DFT results

Formula & Symmetry & System & Theory & Remark & Result \\
\hline
GaAl5In2Te4S4 & Cm, #8 & - & TM & doubtful: it includes the strain energy of another functional's geometry & E_f -0.45 eV/atom \\
HgK2Cs2Sb2(11-20) & R-3m, #166 & slab thickness = 9.1 Å & PBEsol & - & E_vac − E_VBM 2.90 eV \\
IrPd3Ca6Sr4 & P1, #1 & - & PET-MAD-S 1.6 (machine-learned potential) & - & transverse wave speed cT in a polycrystalline solid 1.766 km s⁻¹; Debye temperature ΘD from the average sound velocity 185.3 K \\
SnTi2(10-10) & P6_3/mmc, #194 & slab thickness = 12.2 Å & r²SCAN & - & average nearest-neighbor distance 2.740 Å; height difference between the highest and lowest nuclei in the film 11.26 Å; closest atom–atom distance 2.695 Å \\
Ti2CSb & P6_3/mmc, #194 & - & PET-MAD-S 1.6 (machine-learned potential) & - & cell volume per atom 14.9 Å3/atom \\
MoCu2Se4 & P-42m, #111 & 2D form, layer number N = 1 & LDA & doubtful: it includes the strain energy of another functional's geometry & E_f -0.22 eV/atom \\
Zr4LaSe8 & R-3m, #166 & Hf(Zr) (site 2 of 2), 1-in-16 replacement & r²SCAN & - & lattice parameter along the a axis 7.588 Å; unit-cell parameter c 21.28 Å; average distance from the dopant site to its 6 nearest neighbors 2.684 Å; change in cell volume per atom 0.052 % \\
GaAlIn4Zr6 & I4/mmm, #139 & - & PET-OMAD-S (machine-learned potential) & - & E_f -0.44 eV/atom \\